Within LAK on r2SCAN geometries, an In atom (bonded to 5 O; 3.28 Å from the defect) at interstitial H (charge -1; as H on metal; nearest metals Zn at 1.6 Å, Zn at 1.7 Å, Ga at 3.1 Å, In at 3.3 Å and In at 3.3 Å) in amorphous In-Ga-Zn oxide (In:Ga:Zn = 3:1:2) (remark: such values missed their lab check, which had only other elements; a learned potential made the glass; usually not the lowest form at this charge) is found to have a ¹¹⁵In quadrupolar coupling constant C_Q of -415 MHz.

Within LAK on r2SCAN geometries, As-doped SnO2 (P42/mnm, 4.17% of Sn sites substituted, 1.1×10²¹ cm⁻³) (neutral dopants arranged periodically, fixed undoped r2SCAN cell, without spin-orbit interaction) (remark: not checked against measurements) is found to have an EF − EC (rigid-band approximation, undoped host at the same electron concentration) of 1.250 eV and a DOS at the Fermi level in the rigid-band approximation (undoped host, same electron density) of 1.8e+21 per eV per cm³.

The etch step F2(g) → F (on a further Si and a further Si) + F (on a further Si), with the surface's Si-Si parted (the first reaction of F2 near the Ge-Si back bond of (*Si)GeF3; once the site has reacted with 2 F2; Ge in place of the reacting Si atom) on F-terminated Si(100)-(2×1), one F per dimer atom (surface unit cell of 1.18 nm²) was studied in r2SCAN+rVV10 (remark: not checked against measurements), where its ΔE_ads before reaction (negative if bound) equals -0.17 eV and its reaction energy ΔEr from the isolated reactants to the product equals -5.73 eV.

the P–Mn pair (neutral atoms, isolated) (lowest state found, head-on (180° c.m. scattering), c.m. energies) was studied in scalar-relativistic LDA (remark: not checked against measurements), where its distance of closest approach at 1000 eV equals 0.4558 Å and its distance of closest approach at 3000 eV equals 0.301 Å.

the step Ir(CH2CHCH2)* + O* ⟶ CH2CH(CH2)O* + Ir* on the Ir(111) slab was studied in optB88-vdW//rev-vdW-DF2 (remark: this method puts whole depositions too far uphill), where its reaction energy with each species adsorbed separately equals 0.94 eV.

Within r2SCAN with HSE06 band edges, Sb(Zn) in ZnSe (zinc monoselenide) (remark: a further charge may be stable; a charge may not be stable) is found to have a lower end of the stable charge-state range of -1 e.

The reaction C3H4F3S* → C3H3F3 + S* + H* at a full inhibitor layer of CF3C2H4SH (bound by CF3C2H4SH + NH2* → C3H4SF3* + NH3; 3.4 per nm²) on amorphous Si3N4 surface with 4.3 NH2 nm⁻² and 4.3 NH nm⁻² (1.16 nm² surface unit cell) was studied in transition-state theory on ωB97M-V//r2SCAN+rVV10 (remark: r2SCAN+rVV10 missed its lab check on layers' densities and losses; its edge-sharing tetrahedra may be unusually reactive; one patch of a glass that a learned potential made; the loss may only thin the layer; the slab has a lower form), where its log10 of the net turnover frequency in s⁻¹ at 150 °C, neglecting competing reactions equals -13.6, its log10 of the net turnover frequency in s⁻¹ at 250 °C, neglecting competing reactions equals -8.5, its log10 of the net turnover frequency in s⁻¹ at 350 °C, neglecting competing reactions equals -5.0 and its log10 of the net turnover frequency in s⁻¹ at 450 °C, neglecting competing reactions equals -2.5.

Within rev-vdW-DF2, CCHCHCHCHC* → CCHCHCCHC* + H* on Ru(0001) (remark: not checked against measurements) is found to have a reaction energy with each species adsorbed separately of -0.29 eV.

Within a collision-limit estimate on CCSD(T)//PBE0-D3(BJ), the gas-phase reaction SbH2(NHMe) → SbH2 + NHMe (remark: not checked against measurements) is found to have a log₁₀ of the upper-bound high-pressure-limit rate coefficient in s⁻¹ at 200 °C of -7.0, a log₁₀ of the upper-bound high-pressure-limit rate coefficient in s⁻¹ at 300 °C of -2.6 and a log₁₀ of the upper-bound high-pressure-limit rate coefficient in s⁻¹ at 400 °C of 0.5.

Within PBEsol on HSE06 geometries, N(i) in AlN (aluminium nitride) (net charge +1, S = 1 spin state, roughly Cs-symmetric) is found to have a total spin-up minus spin-down population of the Al atoms of 0.18 electrons and a total spin-up minus spin-down population of the N atoms of 1.82 electrons.

[Ru(HPO4)(H2O)5]⁺ in aqueous solution (octahedral, doublet, ligand bound by 1 phosphoryl O, protonated at phosphoryl O; ligand, in any protonation state: phosphate) was studied in ωB97M-V/SMD//B3LYP-D4 with no outer waters, where its HOMO energy equals -9.766 eV, its lowest unoccupied molecular orbital (LUMO) energy (state may be diffuse) equals -1.149 eV, its ΔG_solv (implicit solvent) equals -507.1 kJ mol⁻¹ and its dipole moment in the center-of-mass frame equals 24.38 D.

Within r2SCAN-D4//ωB97X-D3(BJ), the gas-phase reaction e + SbH2Cl → SbHCl + H⁺ + 2e (remark: not checked against measurements) is found to have a thermodynamic energy threshold E_thr at 0 K of 16.22 eV.

gaseous Pd(hfac)⁺ (singlet, cation of: (hexafluoroacetylacetonato)palladium) was studied in PBE0-D3(BJ)//ωB97X-D3(BJ), where its ΔE_elec(triplet − singlet) equals 0.40 eV.

Within transition-state theory on r2SCAN+rVV10, the reaction SiMe3(NHSiMe3) → SiMe3* + NHSiMe3* (SiMe3(NHSiMe3) = hexamethyldisilazane) on amorphous HfO2 surface with an OH density of 6.7 nm⁻² (at a gas pressure of 10 Pa, in a 1.19 nm² simulation cell) (remark: this method missed its lab check on sticking probabilities; a product has no bond to the surface, and might desorb; one patch of a glass that a learned potential made; the product can fall back, so it assumes a further step that takes 1 s; with estimated vibrations) is found to have a log10 of the net turnover frequency in s⁻¹ at 150 °C, neglecting competing reactions of -6.8, a log10 of the net turnover frequency in s⁻¹ at 250 °C, neglecting competing reactions of -8.6, a log10 of the net turnover frequency in s⁻¹ at 350 °C, neglecting competing reactions of -9.9 and a log10 of the net turnover frequency in s⁻¹ at 450 °C, neglecting competing reactions of -10.8.

Within r²SCAN, an O atom (bonded to 2 In and 1 Zn; 2.88 Å from the defect) at an O vacancy holding one H (charge -1; as H on metal; the missing O was bonded to 1 Ga and 3 Zn; nearest metals Zn at 2.0 Å, Ga at 2.2 Å, Zn at 2.5 Å, Zn at 2.5 Å and Zn at 2.7 Å) in reduced-density amorphous InGaZnO4 (ρ = 5.53 g cm⁻³) (remark: such values missed their lab check; a learned potential made the glass; it may ionize in a larger cell; metals trap two of the electrons, and in HSE06 such forms are almost never as stable as charge +1) is found to have a ¹⁷O C_Q of 4.88 MHz and an electric field gradient asymmetry parameter of 0.08.

Within a collision-limit estimate on CCSD(T)//PBE0-D3(BJ), the gas-phase reaction GeH3(OMe) → GeH3 + OMe (remark: not checked against measurements) is found to have a log₁₀ of the upper-bound high-pressure-limit rate coefficient in s⁻¹ at 200 °C of -22.5, a log₁₀ of the upper-bound high-pressure-limit rate coefficient in s⁻¹ at 300 °C of -15.4 and a log₁₀ of the upper-bound high-pressure-limit rate coefficient in s⁻¹ at 400 °C of -10.5.

Within ωB97M-V without VV10//ωB97X-D3(BJ), gaseous AsH(NMe2) (name: (dimethylamido)hydridoarsenic) (remark: not checked against measurements) is found to have an average static electronic dipole polarizability of 10.8 Å3.

Within ωB97M-V//r2SCAN+rVV10, 2,2,6,6-tetramethyl-3,5-heptanedione (enol) adsorbed on amorphous SiO2 with 2.1 OSiMe3 and 2.1 OH per nm² (coverage 0.69 per nm², reacted: C12H23O2 (with CH3 from the surface, on Si)) (remark: not checked against measurements; one small patch, and a learned potential made the glass; the surface is metastable, as it has a lower form; other products may be lower) is found to have a reaction energy for chemisorption from the gas, with reaction at the surface (negative = exothermic) of -1.41 eV.

Ca-doped tetragonal (P42/nmc) Hf0.5Zr0.5O2 with Ca on 3.12% of cation sites and compensating vacancies on 1.56% of O sites (in-plane cell vectors of the polar phase's (001) plane scaled by -1% biaxial strain, own orientation of lowest energy, one special quasi-random Zr16Hf15CaO63 cell) was studied in r2SCAN+rVV10, where its effective coordination number around Ca equals 6.7, its mean bond length around Ca equals 2.310 Å, its effective coordination number around Hf equals 6.5, its mean bond length around Hf equals 2.128 Å, its effective coordination number around Zr equals 6.7 and its mean bond length around Zr equals 2.151 Å.

a vacancy of O at the 180° domain wall on (100) in polar orthorhombic (Pca21) ZrO2 (with the tetragonal pattern kept and the polar layers in register, charge +2, defect at (0.25, 0.75, 0.25) of the non-polar parent's cell, 3-fold O site, one defect per 51 Å² of wall) was studied in r2SCAN+rVV10 (remark: not checked against measurements; the defect changes its form as the wall passes; a layer can be half reversed, so the wall's places are only nominal; the wall slides freely from some places; the fixed cell favours places midway through a step; uncorrected for its images' field, which can attract the wall), where its binding energy of the defect to the domain wall, positive for attraction equals 0.603 eV.

Within r²SCAN, Zn at the Σ11 (332) symmetric tilt grain boundary about [1-10] in bcc Mo (1 solute atom per 0.93 nm²) (remark: this method missed its lab check) is found to have a minimum segregation energy over all sites, relative to a substitutional site in bulk Mo (negative if bound) of -0.66 eV.

an unsaturated bond on a Si atom bonded to three C atoms, close to the interface of SiO2 on 4H-SiC(11-20) (0.8 Å into the 4H-SiC from interface 2, total charge +1, reaction: Si-H → bare Si + H in a nearby bond) was studied in HSE06 + transition-state theory with a kT/h prefactor (remark: one path at one site in one model; this method missed its lab check), where its log10(k_rev/s⁻¹) with zero-point energy correction at 125 °C equals 8.5 and its log10(k_rev/s⁻¹) with zero-point energy correction at 400 °C equals 10.5.

An O atom (bonded to 2 In and 1 Ga at 1.87 to 2.23 Å) in amorphous In-Ga-Zn-O (In:Ga:Zn = 5:1:6) (no defects, quench #4) was studied in r2SCAN with semicore states (remark: such values missed their lab check; a learned potential made the glass), where its ¹⁷O C_Q equals 5.06 MHz.

Within HSE, a Si-O• centre near the interface of SiO2 on Si(001), model 3 (z = 5.4 Å into amorphous SiO2, with z = 0 at interface 1) (remark: one site in one model; this method missed its lab check) is found to have a one third of the trace of the 17O hyperfine tensor A, atom with the most spin, charge state 0 of -36.1 MHz.

The reaction O-H* + SnBr4 → O-SnBr3* + HBr (first ligand exchange) on hydroxylated wurtzite ZnO(0001) with 5.6 bridging OH/nm² (surface cell area 1.08 nm²) was studied in r2SCAN+rVV10 (remark: the polar slab has an unscreened field; the saddle covers only a later part of the step; the saddle may be that of another motion), where its d(H–Br) at the TS (bond formed) equals 1.43 Å, its d(Sn–O) at the TS (bond formed) equals 1.90 Å, its d(O–H) at the TS (bond cleaved) equals 2.63 Å, its d(Sn–Br) at the TS (bond cleaved) equals 4.56 Å and its lower bound on the imaginary frequency of the transition state equals 198 cm⁻¹.

CO⁺ formation by elimination of neutral FeBr2(CO)3 from gas-phase FeBr2(CO)4⁺ was studied in ωB97M-V//ωB97X-D3(BJ) (remark: not checked against measurements; a ground state's spin is unsure), where its dissociation energy at 0 K equals 6.21 eV.

a MoS2–WS2 bilayer stacked AbA–CbC with the upper WS2 layer rotated in plane by 180° (sites bottom → top, anions uppercase, strained to one lattice, vertical D-field applied and quoted as D/ε_0, + = up, ions fixed) was studied in r2SCAN+rVV10 (remark: not checked against measurements), where its energy relative to AbA BaB stacking at 2 V/nm equals 16.27 meV per unit cell.

An O atom (bonded to 4 In; 3.28 Å from the defect) at an O vacancy (charge +2; the missing O was bonded to 3 In; nearest metals In at 2.2 Å, In at 2.4 Å, In at 2.6 Å, In at 3.2 Å and In at 3.6 Å) in a-In2O3 was studied in HSE06 on r2SCAN geometries (remark: such values missed their lab check; a learned potential made the glass), where its ¹⁷O C_Q equals 1.37 MHz.

An ordered monolayer of the alcohol C8H18O (R-OH → RO* + H*, R = octyl, H* on a surface anion) on Al2O3(0001) (α phase, clean surface) (Γ = 2.56 molecules nm⁻², 1/cell) was studied in BEEF-vdW on rev-vdW-DF2 geometries (remark: not checked against measurements), where its grafting energy per molecule from the vapour onto the ungrafted surface (favourable when negative) equals -2.11 eV.

gaseous [(TaCl5)2]⁻ (doublet, anion of: tantalum pentachloride dimer) was studied in ωB97X-D3(BJ), where its ZPE equals 0.374 eV.

C(i) in Al4Ca (space group #139) was studied in r²SCAN (remark: not checked against measurements; may depend on the cell's size), where its E_f − E_f,min for C sites, Al-rich limit bounded by zero native defect formation energy equals 0.00 eV, its E_f − E_f,min for C sites, Ca-rich limit bounded by zero native defect formation energy equals 0.26 eV and its formation energy relative to the most stable C site, at the midpoint of the chemical potential range equals 0.00 eV.

the formation of OH* and Cl* from HCl* and O* on the Si-terminated IrSi (011) facet in the b < a < c cell setting was studied in r2SCAN+rVV10//rev-vdW-DF2 (remark: the same calculation in rev-vdW-DF2 missed its lab check), where its Ea relative to separately adsorbed reactants equals 0.11 eV.